{"compound": "CuPt-ordered InGaP2", "space_group": "R3m", "expt.": "InGaP2 (partially ordered, R3m): electron mass = 0.08 m_e (film, from linear shift of interface free-electron to acceptor line in GaAs/InGaP2 heterostructure, magneto-photoluminescence)", "method": "r2SCAN+rVV10", "conduction-band effective mass [m₀]": 0.13}
{"compound": "CdCa2As2", "space_group": "Cmc21", "method": "DFT (r2SCAN)", "conduction-band effective mass [m₀]": 0.17}
{"compound": "InZn2SbO6", "space_group": "R3", "method": "DFT (r2SCAN)", "conduction-band effective mass [m₀]": 0.24}
{"compound": "pyrostilpnite Ag3SbS3", "method": "DFT (r2SCAN)", "conduction-band effective mass [m₀]": 0.61}
{"compound": "Na4CuAgSb2", "space_group": "C2/m", "method": "r2SCAN+rVV10", "conduction-band effective mass [m₀]": 0.35}
{"compound": "BiSCl", "space_group": "Pnma", "method": "DFT (r2SCAN)", "conduction-band effective mass [m₀]": 0.59}
{"compound": "Li5CdO3", "space_group": "P21/m", "method": "DFT (r2SCAN)", "conduction-band effective mass [m₀]": 0.89}
{"compound": "GaGe3As", "space_group": "R-3m", "method": "r2SCAN+D4", "conduction-band effective mass [m₀]": 0.13}
{"compound": "tetragonal TiPbO3", "method": "DFT (r2SCAN)", "conduction-band effective mass [m₀]": 1.04}
{"compound": "TiZrSe2S4", "space_group": "Pm", "method": "r2SCAN+rVV10", "conduction-band effective mass [m₀]": 0.30}
{"compound": "PbSr3S4", "space_group": "P4/mmm", "method": "DFT (r2SCAN)", "conduction-band effective mass [m₀]": 0.25}
{"compound": "TaGaSr2O6", "space_group": "I4/m", "method": "r2SCAN+rVV10", "conduction-band effective mass [m₀]": 1.54}
{"compound": "Rb2AgBiCl6", "space_group": "Fm-3m", "method": "DFT (r2SCAN)", "conduction-band effective mass [m₀]": 0.39}
{"compound": "VIn3Se4", "space_group": "I-43m", "method": "DFT (r2SCAN)", "conduction-band effective mass [m₀]": 1.66}
{"compound": "FeSbO4", "space_group": "Cmmm", "method": "DFT (r2SCAN)", "conduction-band effective mass [m₀]": 1.28}
{"compound": "Hg2GeSe4", "space_group": "Pc", "method": "r2SCAN+rVV10", "conduction-band effective mass [m₀]": 0.11}
{"compound": "LiFeSe2", "space_group": "I-42d", "method": "r2SCAN+rVV10", "conduction-band effective mass [m₀]": 2.22}
{"compound": "BiSBr", "space_group": "P4/nmm", "method": "r2SCAN+rVV10", "conduction-band effective mass [m₀]": 0.20}
{"compound": "RhSeCl", "space_group": "P63mc", "method": "r2SCAN+rVV10", "conduction-band effective mass [m₀]": 1.36}
{"compound": "CdZnSi2Sb4", "space_group": "I-4", "method": "r2SCAN+rVV10", "conduction-band effective mass [m₀]": 0.18}
{"compound": "CsScCdPo3", "space_group": "Cmcm", "method": "r2SCAN+rVV10", "conduction-band effective mass [m₀]": 0.86}
{"compound": "GeBr2", "space_group": "P-3m1", "method": "r2SCAN+D4", "conduction-band effective mass [m₀]": 0.41}
{"compound": "Sn4OSe3", "space_group": "Pmn21", "method": "r2SCAN+rVV10", "conduction-band effective mass [m₀]": 0.86}
{"compound": "MoMnN2", "space_group": "R3m", "method": "DFT (r2SCAN)", "conduction-band effective mass [m₀]": 1.33}
{"compound": "CuTlO", "space_group": "P21/m", "method": "DFT (r2SCAN)", "conduction-band effective mass [m₀]": 0.20}
{"compound": "Na2TeO3", "space_group": "P21/c", "method": "r2SCAN+rVV10", "conduction-band effective mass [m₀]": 1.19}
{"compound": "CsLiSn2O3", "space_group": "R-3c", "method": "r2SCAN+rVV10", "conduction-band effective mass [m₀]": 0.58}
{"compound": "Rb3AgSn4", "space_group": "Pmmn", "method": "r2SCAN+rVV10", "conduction-band effective mass [m₀]": 0.46}
{"compound": "Sn2OS", "space_group": "P4/nmm", "method": "r2SCAN+rVV10", "conduction-band effective mass [m₀]": 0.41}
{"compound": "α-Al2SrO4", "method": "DFT (r2SCAN)", "conduction-band effective mass [m₀]": 0.44}
{"compound": "stannite Cu2HgGeS4", "space_group": "I-42m", "method": "DFT (r2SCAN)", "conduction-band effective mass [m₀]": 0.10}
{"compound": "Ga2PbO4", "space_group": "Ama2", "method": "DFT (r2SCAN)", "conduction-band effective mass [m₀]": 1.15}